[r²SCAN+rVV10] C₁₂H₁₉NNiSi (space group P1̄): 3p-projected electron count per Si site in the occupied bands = 1.9, VBM-referenced center of mass of the occupied Si 3p partial DOS = -3.12 eV, 2p-projected electron count per C site in the occupied bands = 3.0, VBM-referenced center of mass of the occupied C 2p partial DOS = -5.26 eV
[r2SCAN meta-GGA] Sc3GaO6 (space group Cmc21): 2p-projected electron count per O site in the occupied bands = 5.0, VBM-referenced center of mass of the occupied O 2p partial DOS = -2.05 eV
[r²SCAN+rVV10] C16H12Cl2HgN4O2 (space group P-1): 5d-projected electron count per Hg site in the occupied bands = 9.9, VBM-referenced center of mass of the occupied Hg 5d partial DOS = -5.98 eV, 2p-projected electron count per C site in the occupied bands = 2.6, VBM-referenced center of mass of the occupied C 2p partial DOS = -5.11 eV, 2p-projected electron count per O site in the occupied bands = 4.7, VBM-referenced center of mass of the occupied O 2p partial DOS = -3.48 eV
[r2SCAN meta-GGA] Tl₂CeF₆ (space group Immm): 6s-projected electron count per Tl site in the occupied bands = 1.9, VBM-referenced center of mass of the occupied Tl 6s partial DOS = -1.63 eV, 6p-projected electron count per Tl site in the occupied bands = 0.4, VBM-referenced center of mass of the occupied Tl 6p partial DOS = -3.07 eV, 5d-projected electron count per Ce site in the occupied bands = 1.1, VBM-referenced center of mass of the occupied Ce 5d partial DOS = -3.75 eV
[r2SCAN meta-GGA] NbIrB3 (space group Cmcm): 4d-projected electron count per Nb site in the occupied bands = 4.1, Nb 4d-band center vs. EF (occupied states) = -4.54 eV, 5d-projected electron count per Ir site in the occupied bands = 7.7, Ir 5d-band center vs. EF (occupied states) = -4.35 eV, 2p-projected electron count per B site in the occupied bands = 2.5, B 2p-band center vs. EF (occupied states) = -6.39 eV
[r2SCAN meta-GGA] V₁₂Al₃Sn (space group Pmmm): 3d-projected electron count per V site in the occupied bands = 4.0, V 3d-band center vs. EF (occupied states) = -1.43 eV, 3p-projected electron count per Al site in the occupied bands = 2.6, Al 3p-band center vs. EF (occupied states) = -2.60 eV, 5s-projected electron count per Sn site in the occupied bands = 1.3, Sn 5s-band center vs. EF (occupied states) = -8.65 eV
[r2SCAN meta-GGA] LaTiPt2Zn (space group I-4m2): 5d-projected electron count per La site in the occupied bands = 2.2, La 5d-band center vs. EF (occupied states) = -2.70 eV, 4f-projected electron count per La site in the occupied bands = 0.2, La 4f-band center vs. EF (occupied states) = -2.32 eV, 3d-projected electron count per Ti site in the occupied bands = 2.8, Ti 3d-band center vs. EF (occupied states) = -2.13 eV
[r2SCAN meta-GGA] CuGa₂SeS₃ (space group P1): 3d-projected electron count per Cu site in the occupied bands = 9.5, Cu 3d-band center vs. EF (occupied states) = -2.20 eV, 4s-projected electron count per Ga site in the occupied bands = 1.0, Ga 4s-band center vs. EF (occupied states) = -7.63 eV, 4p-projected electron count per Ga site in the occupied bands = 1.7, 4p-projected electron count per Se site in the occupied bands = 4.4
[r²SCAN+rVV10] MnVTe₄ (space group P2/m): 5p-projected electron count per Te site in the occupied bands = 4.4, Te 5p-band center vs. EF (occupied states) = -2.68 eV
[r2SCAN meta-GGA] Rh₂PdSn₄ (space group C2/m): 4d-projected electron count per Rh site in the occupied bands = 8.5, Rh 4d-band center vs. EF (occupied states) = -2.43 eV, 4d-projected electron count per Pd site in the occupied bands = 9.3, Pd 4d-band center vs. EF (occupied states) = -3.32 eV, 5s-projected electron count per Sn site in the occupied bands = 1.4, Sn 5s-band center vs. EF (occupied states) = -7.31 eV
[r2SCAN meta-GGA] Ca₈Mn₃N₈ (space group C2/m): 3d-projected electron count per Mn site in the occupied bands = 5.4, Mn 3d-band center vs. EF (occupied states) = -3.02 eV, 2p-projected electron count per N site in the occupied bands = 4.6, N 2p-band center vs. EF (occupied states) = -3.13 eV
[r2SCAN meta-GGA] TiTaCrMn (space group F4̄3m): 3d-projected electron count per Mn site in the occupied bands = 5.9, Mn 3d-band center vs. EF (occupied states) = -1.68 eV
[r²SCAN+rVV10] C₁₅H₇NO₃S (space group P1̄): 2p-projected electron count per C site in the occupied bands = 2.7, VBM-referenced center of mass of the occupied C 2p partial DOS = -5.02 eV, 1s-projected electron count per H site in the occupied bands = 0.7, VBM-referenced center of mass of the occupied H 1s partial DOS = -6.39 eV, 2p-projected electron count per O site in the occupied bands = 4.4, VBM-referenced center of mass of the occupied O 2p partial DOS = -3.73 eV
[r2SCAN meta-GGA] sodium bismuth tungstate (NaBiW₂O₈) (space group I4̄): 6s-projected electron count per Bi site in the occupied bands = 1.8, VBM-referenced center of mass of the occupied Bi 6s partial DOS = -7.94 eV, 6p-projected electron count per Bi site in the occupied bands = 1.1, VBM-referenced center of mass of the occupied Bi 6p partial DOS = -4.37 eV, 5d-projected electron count per W site in the occupied bands = 3.1, VBM-referenced center of mass of the occupied W 5d partial DOS = -4.17 eV
[r²SCAN+rVV10] NaTl₃Np₂S₆ (space group C2/m): 6s-projected electron count per Tl site in the occupied bands = 1.9, VBM-referenced center of mass of the occupied Tl 6s partial DOS = -4.34 eV, 6p-projected electron count per Tl site in the occupied bands = 0.9, 6d-projected electron count per Np site in the occupied bands = 2.3, 5f-projected electron count per Np site in the occupied bands = 3.9, VBM-referenced center of mass of the occupied Np 5f partial DOS = -1.07 eV
[r2SCAN meta-GGA] Mg₂TiGa (space group P4/mmm): 3d-projected electron count per Ti site in the occupied bands = 3.2, Ti 3d-band center vs. EF (occupied states) = -1.26 eV, 4s-projected electron count per Ga site in the occupied bands = 1.5, Ga 4s-band center vs. EF (occupied states) = -6.50 eV, 4p-projected electron count per Ga site in the occupied bands = 3.3, Ga 4p-band center vs. EF (occupied states) = -2.49 eV
[r²SCAN+rVV10] Pb4SnTeS4 (space group R3m): 6s-projected electron count per Pb site in the occupied bands = 1.9, VBM-referenced center of mass of the occupied Pb 6s partial DOS = -7.70 eV, 6p-projected electron count per Pb site in the occupied bands = 1.6, 5s-projected electron count per Sn site in the occupied bands = 1.9, VBM-referenced center of mass of the occupied Sn 5s partial DOS = -5.81 eV, 5p-projected electron count per Sn site in the occupied bands = 1.8
[r²SCAN+rVV10] C₂H₁₈CdN₂O₁₂S₂ (space group P1̄): 2p-projected electron count per C site in the occupied bands = 2.9, VBM-referenced center of mass of the occupied C 2p partial DOS = -4.80 eV, 3p-projected electron count per S site in the occupied bands = 1.2, VBM-referenced center of mass of the occupied S 3p partial DOS = -5.69 eV, 2p-projected electron count per O site in the occupied bands = 5.0, VBM-referenced center of mass of the occupied O 2p partial DOS = -2.86 eV
[r²SCAN+rVV10] C17H17N3O3 (space group P-1): 2p-projected electron count per N site in the occupied bands = 3.7, VBM-referenced center of mass of the occupied N 2p partial DOS = -4.27 eV
[r2SCAN meta-GGA] uranium tetraboride (UB₄) (space group P4/mbm): 6d-projected electron count per U site in the occupied bands = 2.3, U 6d-band center vs. EF (occupied states) = -4.52 eV, 5f-projected electron count per U site in the occupied bands = 3.0, U 5f-band center vs. EF (occupied states) = -0.82 eV, 2p-projected electron count per B site in the occupied bands = 2.3, B 2p-band center vs. EF (occupied states) = -5.25 eV
[r2SCAN meta-GGA] NaAtO₃ (space group Pnma): 6p-projected electron count per At site in the occupied bands = 2.1, VBM-referenced center of mass of the occupied At 6p partial DOS = -4.38 eV, 2p-projected electron count per O site in the occupied bands = 5.0, VBM-referenced center of mass of the occupied O 2p partial DOS = -1.69 eV
[r²SCAN+rVV10] Sr₂As (space group Pnnm): 4s-projected electron count per As site in the occupied bands = 1.8, As 4s-band center vs. EF (occupied states) = -10.20 eV, 4p-projected electron count per As site in the occupied bands = 5.0, As 4p-band center vs. EF (occupied states) = -2.15 eV
[r2SCAN meta-GGA] RbZn₄As₃ (space group P4/mmm): 4p-projected electron count per Rb site in the occupied bands = 6.0, VBM-referenced center of mass of the occupied Rb 4p partial DOS = -12.04 eV, 3d-projected electron count per Zn site in the occupied bands = 10, VBM-referenced center of mass of the occupied Zn 3d partial DOS = -7.52 eV, 4s-projected electron count per As site in the occupied bands = 1.8, VBM-referenced center of mass of the occupied As 4s partial DOS = -10.88 eV
[r²SCAN+U] Rb₂VO(P₂O₇) (space group P2₁2₁2₁): 4p-projected electron count per Rb site in the occupied bands = 6.0, VBM-referenced center of mass of the occupied Rb 4p partial DOS = -9.57 eV, 3d-projected electron count per V site in the occupied bands = 3.0, VBM-referenced center of mass of the occupied V 3d partial DOS = -3.30 eV, 3p-projected electron count per P site in the occupied bands = 1.1, VBM-referenced center of mass of the occupied P 3p partial DOS = -6.31 eV